| formula | symmetry | case | theory | remark | result |
|---|---|---|---|---|---|
| (101) face of alpha-cristobalite SiO2 carrying 4.9 hydroxyls per square nanometre as single silanols | - | Si atom (in C3H11HfO3Si; bonded to O and 3 C) of the adsorbed product of the step Hf-O-H* + SiMe3(NMe2) → Hf-O-SiMe3* + HNMe2 (earlier: HfCl4 binds at O-H and loses Cl as HCl, then H2O replaces the grafted group's Cl with OH, releasing HCl (three times)), surface concentration Γ = 0.61 nm⁻² | r2SCAN ΔSCF on r2SCAN+rVV10 geometries | not checked against measurements; the product may have lower forms | Si 2p3/2 BE shift relative to gas-phase TMSDMA (Si bonded to N and 3 C) 0.27 eV; initial-state part of the Si 2p3/2 shift (relative to Si bonded to N and 3 C in gaseous SiMe3(NMe2)) 0.80 eV; final-state (screening) part of the Si 2p3/2 shift (relative to Si bonded to N and 3 C in gaseous SiMe3(NMe2)) -0.53 eV |
| AlN (wurtzite), Mg content 8.33% and Hf content 8.33% of cation sites | - | zero external stress, random alloy modelled by one Al40Mg4Hf4N48 SQS | PBEsol | the same calculation in r2SCAN+rVV10 missed its lab check | thickness-mode electromechanical coupling coefficient kt² 12.2 % |
| orthorhombic OsZrSi | Pnma | geometry optimized at the r²SCAN level, axis convention b < a < c | PBEsol + Boltzmann transport with a constant mean free path | the same calculation in r2SCAN missed its lab check; it has a gap, or nearly one, in some functional, so may be no metal | 1/(e·abs(mean RH)) at 295 K 0.326 ×10²² cm⁻³; Hall mobility at 295 K divided by the mean free path in nm 2.63 cm2/V·s |
| uncovered (0001) face of ruthenium | - | Cl atom (in Cl3MoO; bonded to Mo, and to Ru of the surface) of the adsorbed product of the step MoOCl4 → MoOCl3* + Cl*, surface concentration Γ = 0.99 nm⁻² | r2SCAN ΔSCF on r2SCAN+rVV10 geometries | its lab check passed, but had no case like this; the product may have lower forms | BE(Cl 2p3/2) relative to the Fermi edge with single-line experimental calibration 198.94 eV |
| a-SiC:H (42 at.% H, Si40C44H60) | - | reaction Si-C + H2 → Si-H + H-C of one molecule with one Si-C bond, at one 1.97 Å bond picked for a low transition state, with the attacked Si bonded to 3 C and 1 Si, and the leaving C to 2 H and 2 Si at angles of 103°, 110° and 130° to the bond, at the transition state | r2SCAN+rVV10 | the glass is a bond-switching model; other bonds change too | partial charge of the attacked silicon from Bader analysis 2.11 e; Bader effective charge of the departing C atom -1.15 e; net Bader charge on the reacting molecule's attacking H -0.38 e; transferred-H Bader charge 0.10 e |
| diamond (C) | - | substitutional N | DD-RSH-CAM | this method missed its lab check on levels | E_ZPL (hole capture, initial charge 0) 3.61 eV; lattice relaxation energy for hole capture by the 0 charge state 1.35 eV; average phonon energy for hole capture in charge state 0 72 meV; lower bound on the electron–phonon coupling strength (Huang–Rhys S) for hole capture at defect charge 0 18.7; classical energy barrier for hole capture by multiphonon emission at charge 0 0.95 eV; free-to-bound emission peak (radiative hole capture, initial q = 0) 2.26 eV |
| wurtzite GaN | - | pair made of the H interstitial and P on the N site, charge 0, spin 1/2, about Cs symmetry, nucleus: Ga with 3 N at 1.92 to 1.94 Å, 1 H at 2.09 Å and 1 P at 2.24 Å, 2.09 Å from the atom with the most spin | r2SCAN on HSE06 geometries | this charge is never the stable one; the isotropic part lacks core polarization; in a test radical the isotropic part was over 25% off the all-electron value | Fermi contact term for ⁶⁹Ga 146 MHz; axial hyperfine coupling constant b of ⁶⁹Ga (with A∥ = a + 2b) 11.7 MHz |
| an O vacancy holding one H in amorphous In-Ga-Zn oxide (In:Ga:Zn = 2:1:1) | - | charge -1, with H bonded to In at 1.78 Å, Zn at 1.88 Å, and 2.52 Å from the nearest O | r2SCAN | a learned potential made the glass; this method's wavenumbers just missed their lab check | highest harmonic vibrational frequency of H 1551 cm⁻¹; Bader charge on H -0.43 e |
| OH-terminated amorphous HfO2 (6.7 OH nm⁻²) | - | reaction O-[C4H12NSi]* + Hf(OtBu)4 → O-Hf(OtBu)3* + [C4H12NSi]OtBu (Hf(OtBu)4 = tetrakis(tert-butoxo)hafnium) at a full inhibitor layer of bis(dimethylamino)dimethylsilane (bound by SiMe2(NMe2)2 + H* → SiC4H12N* + C2H7N; 1.7 per nm²), 1.19 nm² surface unit cell | ωB97M-V//r2SCAN+rVV10 | not checked against measurements; one patch of a glass that a learned potential made; the separated products may be too high | net reaction energy with reactants and products at infinite separation -0.55 eV |
| the gas-phase insertion SiH2Cl2 + SiF2 → SiH2ClSiClF2 | - | - | transition-state theory with Eckart tunneling on ωB97M-V//ωB97X-D3(BJ) | this method missed its lab check on rates; may be far slower at low pressure | decadic logarithm of the reaction rate constant in cm³ per molecule per second at 100 °C in the high-pressure limit -24.1; decadic logarithm of the reaction rate constant in cm³ per molecule per second at 200 °C in the high-pressure limit -22.0; decadic logarithm of the reaction rate constant in cm³ per molecule per second at 300 °C in the high-pressure limit -20.7; decadic logarithm of the reaction rate constant in cm³ per molecule per second at 400 °C in the high-pressure limit -19.7 |
| polar Pca2₁ phase of ZrO2 with 6.25 cat.% Y and compensating vacancies on 1.56% of O sites | - | (001) film, in-plane biaxial strain -2%, a single quasi-random Zr30Y2O63 configuration, best (lowest) unconstrained path found for reversing P in 32 f.u. | HSE06 on r2SCAN+rVV10 geometries | not checked against measurements | ferroelectric switching barrier 24.7 meV per formula unit |
| amorphous InGaZnO4 of low density (5.53 g/cm³) | - | O atom (bonded to 1 In and 2 Ga at 1.87 to 2.07 Å), defect-free, quenched sample 5 | r2SCAN with semicore states | such values missed their lab check; a learned potential made the glass | ¹⁷O NMR quadrupolar coupling parameter C_Q 5.28 MHz |
| gas-phase dissociation Pt(PMe3)⁺ → Pt + PMe3⁺ | - | - | ωB97M-V//ωB97X-D3(BJ) | not checked against measurements; unsure, as CCSD(T) disagrees; includes a large, rough spin-orbit shift; a ground state's spin is unsure | ΔE_diss(0 K) 3.98 eV |
| H-covered InP(001)-2×2 | - | reaction Mg(C5H5)2(g) + H* → MgC5H5* + C5H6(g) (exchange with a surface group; the molecule's C atom bonds to the surface group's H atom, and the rest of the molecule stays on the surface) at a surface P atom, one H atom per surface dimer, 1.39 nm² supercell | rev-vdW-DF2//r2SCAN+rVV10 | not checked against measurements | surface reaction barrier from the adsorbed reactant, E_act 0.65 eV; apparent activation energy (TS relative to the separated reactants) -0.14 eV; reverse activation energy from the adsorbed products 0.18 eV; overall energy barrier including desorption (largest rise from any state to a later one) 0.88 eV |
| N2 at an tellurium site in freestanding monolayer 2H-MoTe2 | - | - | HSE06 | a lower bound, as the guest's own compounds aren't counted; not checked against measurements | neutral defect formation energy (Mo-rich, N from N2 gas) 2.54 eV; neutral defect formation energy (Te-rich, N from N2 gas) 3.04 eV |
| Y-doped rutile TiO2 with 2 Y replacing Ti and 2 interstitial H per 8 formula units | - | lowest arrangement found, stress-free, space group Ima2, the ideal rutile cell's axes a ≤ b | PBEsol | the same calculation in PBEsol on the r2SCAN+rVV10 structure missed its lab check | ion-clamped dielectric constant in the a direction 5.68; ion-clamped dielectric constant along b 5.68; optical dielectric constant along the c axis 6.14 |